{"compound": "ZnInGaO₄", "space_group": "R3m", "system": "Sc_Zn center, ordered model, charge +1, no free-carrier scattering, 1e20 defects/cm³, averaged over directions", "method": "r2SCAN + T-matrix and Boltzmann transport", "remark": "this method missed its lab check on dopants that give free carriers; the defect's scattering is probably a little low; the real, disordered material conducts heat much less well; probably a little high, from the phonon mesh", "phonon thermal conductivity degradation (T = 300 K) [%]": 4.5, "extra thermal resistivity at T = 300 K [m K/kW]": 1.9}
{"compound": "gaseous TaO2⁻", "system": "singlet, anion of: tantalum dioxide", "method": "ωB97X-D3(BJ)", "net atomic charge of tantalum in the Hirshfeld scheme [e]": 0.04, "Hirshfeld atomic charge of each O [e]": -0.52}
{"compound": "aqueous conversion of [Nb(C6H6O7)(OH)3] (distorted octahedral, singlet, ligand bound by 1 alcohol O and 2 carboxyl O, protonated at carboxyl O ×2) to [NbO(C6H6O7)(OH)(H2O)2] (octahedral, singlet, ligand bound by 1 alcohol O and 1 carboxyl O, protonated at carboxyl O ×2)", "system": "balanced by liquid water; ligand, in any protonation state: citrate", "method": "PBE0-D3(BJ)/SMD//B3LYP-D4 with no outer waters", "remark": "not checked against measurements", "change in standard Gibbs free energy at 25 °C [kJ/mol]": 19.3}
{"compound": "surface reaction CH₂CHCH_ads → CHCHCH_ads + H_ads on CoAl(110), Al/Co termination", "method": "harmonic transition-state theory on optB88-vdW//rev-vdW-DF2", "remark": "the same calculation in rev-vdW-DF2 missed its lab check on barriers", "200 °C forward rate constant, log10(k/s⁻¹)": 9.4, "300 °C forward rate constant, log10(k/s⁻¹)": 10.0, "400 °C forward rate constant, log10(k/s⁻¹)": 10.4, "log10 of the reverse rate constant in s⁻¹ at 300 °C, per site at unit coverages": 7.1}
{"compound": "clean W(110)", "system": "MoOF4 adsorbed on a full inhibitor layer of acetic acid (bound by AcOH → C2H3O2* + ½ H2; 7.4 per nm²), less one molecule per cell,, 1.48 nm² cell", "method": "transition-state theory on r2SCAN+rVV10", "remark": "not checked against measurements; the inhibitors move aside, over an unknown barrier; with estimated vibrations", "Arrhenius activation energy of molecular desorption at 400 °C [eV]": 2.08, "log10 of the pre-exponential factor for molecular desorption in s⁻¹ at 400 °C": 18.5, "log10[k_des,mol (s⁻¹)] at 250 °C": -1.5, "log10[k_des,mol (s⁻¹)] at 400 °C": 3.0, "log10[k_des,mol (s⁻¹)] at 550 °C": 5.8}
{"compound": "α-quartz SiO2(0001) with 9.7 F per nm²", "system": "recoil ejection of O from the surface, kick along the outward normal to the O atom, which has 2 O-Si bonds to the surface and lies 1.87 Å below the highest atom, 1.44 nm² cell at 0 K", "method": "DFT (r2SCAN)", "mean length of its O-Si bonds to the surface (before the kick) [Å]": 1.60, "initial Bader charge of the O recoil atom [e]": -1.61, "mean Bader charge on the bonded Si neighbors before the kick [e]": 3.25}
{"compound": "H2 adsorbed on Mo(110) precovered with 4.5 N(CH3)2 per nm²", "system": "1.12 nm² cell", "method": "optB88-vdW//rev-vdW-DF2", "remark": "the same calculation in rev-vdW-DF2 missed its lab check on clean surfaces; it may split as it lands", "adsorption energy E_ads (negative = bound) [eV]": -0.08}
{"compound": "CH₂OH* → HCHO* + H* on the Al-terminated Al₃Ta(110) surface", "method": "harmonic transition-state theory on rev-vdW-DF2", "remark": "this method missed its lab check on barriers", "200 °C forward rate constant, log10(k/s⁻¹)": 7.9, "300 °C forward rate constant, log10(k/s⁻¹)": 8.7, "400 °C forward rate constant, log10(k/s⁻¹)": 9.3}
{"compound": "a free-standing (101) film of 5 cation layers cut from tetragonal (P42/nmc) HfO2", "system": "indexed on a 3.6 × 3.6 × 5.2 Å cell, with 1 HCl taken up on each face per 45 Å² cell", "method": "r2SCAN+rVV10", "remark": "not checked against measurements; sensitive to the arrangement of H; the k-mesh can miss a band edge", "IP (average of both sides) [eV]": 7.67, "E_vac − E_CBM averaged over both faces [eV]": 2.90, "theoretical energy band gap (counting any surface states) [eV]": 4.8}
{"compound": "IrAl", "space_group": "Pm3̄m", "system": "Fᵢ center", "method": "PBEsol + defect scattering theory", "remark": "not checked against measurements; may not be converged with the cell's size; spin-orbit coupling would change it", "residual resistivity per atomic percent in the dilute limit [μΩ cm per at.%]": 13.0}
{"compound": "gas-phase reaction Al(C2H5)Br2 → AlHBr2 + C2H4", "method": "ωB97M-V//PBE0-D3(BJ)", "remark": "this method missed its lab check on main-group barriers", "activation enthalpy at 298 K (one step) [kJ/mol]": 151.6}
{"compound": "WC", "space_group": "P6̄m2", "system": "unsupported nanowire of diameter 0.97 nm with its axis along [101̄0], made, 36 atoms per repeat, as W18C18, 300 K, current along the wire, by projection on atomic spheres", "method": "DFT (r2SCAN)", "remark": "a slightly lower magnetic state may exist", "ballistic conductance fraction at undercoordinated sites [%]": 72.0}
{"compound": "hafnon (HfSiO₄)", "system": "diffusion of interstitial Ti, path: the lowest for long-range travel along one line, charge +2", "method": "DFT (r2SCAN)", "remark": "the supercell may bias an open shell's anisotropy; not checked against measurements", "ΔP_min, lowest principal value of the transition-state elastic dipole tensor less the orientational average of the ground-state one (P > 0 for expansion) [eV]": -5.5, "middle eigenvalue of ΔP = P_saddle − ⟨P_ground state⟩, with ⟨ ⟩ the average over orientations (positive for lattice expansion) [eV]": 0.8, "ΔP_max, largest principal elastic dipole of the transition state after subtracting the orientation-averaged ground-state dipole (positive for dilatation of the crystal) [eV]": 5.9}
{"compound": "gaseous CFBr3", "system": "name: tribromofluoromethane", "method": "binary-encounter-Bethe (BEB) theory on Hartree-Fock orbitals with an ωB97M-V threshold", "remark": "not checked against measurements", "ionization rate constant K_iz for Maxwellian electrons at T_e = 2 eV [m³/s]": 2.9e-16, "ionization rate constant K_iz for Maxwellian electrons at T_e = 3 eV [m³/s]": 2.6e-15, "ionization rate constant K_iz for Maxwellian electrons at T_e = 5 eV [m³/s]": 1.8e-14, "ionization rate constant K_iz for Maxwellian electrons at T_e = 10 eV [m³/s]": 9.5e-14}
{"compound": "CH₃C(O)CC(CH₃)O(ads) → CH₃C(C)O(ads) + CH₃CO(ads) on Ir(111)", "method": "optB88-vdW//rev-vdW-DF2", "remark": "the same calculation in rev-vdW-DF2 missed its lab check", "E_TS − E_IS, with the adsorbed reactant as initial state [eV]": 0.83}
{"compound": "amorphous In-Ga-Zn oxide (In:Ga:Zn = 1:2:1)", "system": "O atom (bonded to 2 In and 1 Ga; 3.64 Å from the defect) at interstitial H (charge -1; as a hydroxyl; nearest metals Ga at 2.4 Å, In at 2.5 Å, Ga at 3.0 Å, In at 3.3 Å and Ga at 3.3 Å)", "method": "HSE06 on r2SCAN geometries", "remark": "such values missed their lab check; a learned potential made the glass; metals trap two of the electrons, and in HSE06 such forms are almost never as stable as charge +1; includes a lasting rearrangement of the glass", "¹⁷O C_Q [MHz]": 5.64}
{"compound": "amorphous In-Zn mixed oxide with a molar In-to-Zn ratio of 2:1", "system": "O atom (neighbours In at 2.12 Å (which has 5 O), In at 2.16 Å (6 O), In at 2.18 Å (5 O), In at 2.24 Å (5 O)), defect-free, quenched sample 2", "method": "DFT (r2SCAN)", "remark": "not checked against measurements; a learned potential made the glass", "initial-state O 1s core-level binding energy shift relative to the O average in the defect-free film [eV]": 0.24}
{"compound": "gas-phase dissociative electron attachment e⁻ + SnH3(OSiMe3) → SnH3 + OSiMe3⁻", "method": "r2SCAN-D4//ωB97X-D3(BJ)", "remark": "not checked against measurements", "thermochemical reaction threshold ΔE(0 K) [eV]": 1.05}
{"compound": "an O vacancy with added NH near the interface of amorphous Al2O3 on amorphous InGa3Zn2O8", "system": "0.7 Å into the amorphous Al2O3 from interface 1", "method": "DFT (r2SCAN)", "remark": "one site in one model; one charge is only metastable; the glass itself may hold the carrier; includes a wider rearrangement of the stack; the same calculation in HSE06 missed its lab check", "thermodynamic charge-state transition energy (+1/0) measured from the valence band top of amorphous InGa₃Zn₂O₈ [eV]": -0.37}
{"compound": "beta-Si₃N₄", "system": "nearest-neighbor C_N–P_Si pair, charge +1, spin 1/2, on the N site with 3 Si at a mean 1.73 Å, about Cs symmetry, nucleus: N with 3 Si at 1.73 to 1.75 Å, 2.82 Å from the atom with the most spin, mean of 2 alike", "method": "hybrid DFT (HSE06)", "isotropic hyperfine parameter A_iso of ¹⁴N [MHz]": 7.45, "axial part b of the ¹⁴N hyperfine interaction (A∥ = a_iso + 2b) [MHz]": 4.01, "¹⁴N quadrupole coupling constant e²qQ/h [MHz]": -1.82, "η": 0.03, "Voronoi spin population of the atom [electrons]": 0.071, "N_s↑ − N_s↓ in the atom's PAW sphere [electrons]": 0.003}
{"compound": "the gas-phase dissociation TaF2(NH2) → TaF(NH2) + F", "method": "B2GP-PLYP-D3(BJ)//ωB97X-D3(BJ)", "remark": "not checked against measurements; a ground state's spin is unsure; spin-contaminated", "bond strength (BDE, 0 K) [eV]": 6.61}
{"compound": "reaction AlH2(Cp)* → AlH(Cp)* + H* on Al-terminated θ-CuAl2(001)", "method": "optB88-vdW//rev-vdW-DF2", "remark": "this method puts whole depositions too far uphill", "Δ_rE for separately adsorbed species [eV]": 0.15}
{"compound": "WS₂(bottom)/MoS₂(middle)/WS₂(top) trilayer in AbA CaC AcA registry", "system": "sites lettered from the bottom, anions in capitals, strained to a common lattice", "method": "optB86b-vdW", "remark": "not checked against measurements", "lattice constant [Å]": 3.166, "interlayer E_bind (per interface) [meV/Å^2]": 25.21, "ΔV (top vacuum − bottom vacuum) [mV]": 57.0, "out-of-plane polarization P_2D (positive upward) [pC/m]": 0.505}
{"compound": "gas-phase reaction Ru(cyclo[CHCHCHCHN])(EtCp) + SiH(NH2)3 → RuH(EtCp) + Si(NH2)3(cyclo[NCHCHCHCH])", "system": "second reactant: a molecular model of a hydride on nitride; surface modeled: silicon nitride", "method": "transition-state theory with Eckart tunneling on ωB97M-V//ωB97X-D3(BJ)", "remark": "not checked against measurements; in ωB97M-V at 300 °C it's limited by the products' separation, so only an upper bound; another of the model's groups binds in the highest saddle, which may lie too low", "log10 of the reaction efficiency k/k_coll at 100 °C in the high-pressure limit": -25.1, "log10 of the reaction efficiency k/k_coll at 200 °C in the high-pressure limit": -19.5, "log10 of the reaction efficiency k/k_coll at 300 °C in the high-pressure limit": -15.9, "log10 of the reaction efficiency k/k_coll at 400 °C in the high-pressure limit": -13.4}